* β-trisilicon tetranitride, (C<sub>Si</sub>–Ge<sub>Si</sub>) defect complex, M<sub>tot</sub> = 1 μ_B at q = -1, M<sub>tot</sub> = 0 μ_B at q = -2: r²SCAN (remark: such values missed their lab check) lattice relaxation energy in charge state -1, starting from the relaxed structure of charge state -2 1.81 eV, S<sub>HR</sub> in charge state -1, from the geometry of charge state -2 33, effective phonon energy at charge -1, -1/-2 configuration coordinate 52 meV, lattice relaxation energy in charge state -2, starting from the relaxed structure of charge state -1 1.33 eV, S<sub>HR</sub> in charge state -2, from the geometry of charge state -1 17, effective phonon energy at charge -2, -1/-2 configuration coordinate 71 meV
* cubic cadmium(II) telluride, point defect F<sub>Te</sub>, defect charge +1, point group C2v: HSE06 at r2SCAN's lattice mean bond length d_F–Cd from the defect F to its 2 nearest Cd atoms (64-atom host supercell, 1×1×1 k-mesh) 2.217 angstrom
* gas-phase dissociation NbCl4(OSiMe3) → NbCl4 + OSiMe3: PBE0-D3(BJ)//ωB97X-D3(BJ) (remark: not checked against measurements) BDE(0 K) 3.97 eV
* amorphous In-Ga-O with In:Ga = 1:5, Ga atom (bonded to 4 O; to 5 O without the defect; 3.45 Å from the defect) at an O vacancy with two H 4.0 and 5.8 Å away (charge +2; as one H on metal and a hydroxyl; the missing O was bonded to 3 Ga; the metals nearest to the vacant site are Ga at 2.1 Å, Ga at 2.2 Å, Ga at 2.6 Å, Ga at 2.8 Å and Ga at 3.0 Å): r²SCAN (remark: not checked against measurements; a learned potential made the glass; includes a lasting rearrangement of the glass; without the cell's charged background, about 0.2 eV higher per unit of positive charge; with the core hole its sign may differ) initial-state contribution to the Ga 1s binding energy shift from the average over Ga atoms in the defect-free film 0.04 eV, ΔE<sub>B</sub>(Ga 1s, initial state) with respect to the same site in the defect-free cell 0.33 eV
* diffusion of the pair of substitutional O and a vacancy on N sites along the Σ17 (410)[001] symmetric tilt grain boundary in rock-salt TiN: RPBE (remark: not checked against measurements) migration barrier along [001] 2.44 eV, migration barrier along [1-40] 2.88 eV, lowest activation energy for migration along the boundary minus that in the bulk -0.57 eV, migration barrier in the easiest direction minus the bulk's, plus the segregation energy -0.65 eV
* YAG (Y3Al5O12) (space group Ia-3d), interstitial Fe, with the pure elements as reservoirs: HSE (remark: a lower state may be missing; a hybrid suits this metal reservoir poorly; not checked against measurements) formation energy with the Fermi level at midgap 2.92 eV, q minimizing the formation energy E<sub>f</sub>(q) at E<sub>F</sub> = E<sub>g</sub>/2 above the VBM 2 e, formation energy in the +4 charge state with the Fermi level at the valence band maximum -5.30 eV, formation energy in the +3 charge state with the Fermi level at the valence band maximum -5.29 eV, formation energy in the +2 charge state with the Fermi level at the valence band maximum -3.37 eV, formation energy in the +1 charge state with the Fermi level at the valence band maximum 1.11 eV
* alpha-cristobalite SiO<sub>2</sub> (101) surface carrying 4.9 × 10¹⁴ single silanols/cm², band of the torsion of OH bonded to Hf (the lower in wavenumber of 2 such; one mode per cell) at the reacting site before the step O-Hf(C5H5)(OH)2* + H2O → O-Hf(OH)3* + CpH (earlier: HfCp(NMe2)3 binds at O-H and loses NMe2 as HNMe2, then H2O replaces the grafted group's NMe2 with OH, releasing HNMe2 (twice)), 1.6 nm² surface cell: rev-vdW-DF2 (remark: such values missed their lab check in r2SCAN+rVV10; less sure, as it couples to atoms that were held) wave number (harmonic) 456 1/cm
* nitrided SiO<sub>2</sub> film on the polar 4H-SiC surfaces, Si atom (bonded to 3 O at 1.64 to 1.65 Å and 1 Si at 2.48 Å; 1.4 Å from the defect's centre; 5.4 Å into the amorphous SiO2 from the interface at the C face (000-1) of 4H-SiC) at an O vacancy (charge 0; 4.3 Å into the amorphous SiO2 from the interface at the C face (000-1) of 4H-SiC) in a stack: PBEsol ΔSCF on HSE06 geometries (remark: atoms' shifts narrowly missed their lab check; one small model of the interface; the frozen core made Si's shifts 12% too large in test molecules) Si 2p chemical shift relative to the same atom in the absence of the defect -0.61 eV, initial-state component of the Si 2p CLS vs. the same atom in the defect-free cell -0.09 eV, final-state term of ΔE<sub>B</sub>(Si 2p) relative to the same atom in the defect-free model -0.52 eV